We ran r2SCAN on Hf2Ti3Si4 in P41212, #92 and found that its volumetric mass density is 7.12 g/cm^3, its energy relative to the most stable decomposition products is -73 meV per atom, its cohesive energy Ec is 5.96 eV/atom and its D(EF) is 0.56 per eV per atom.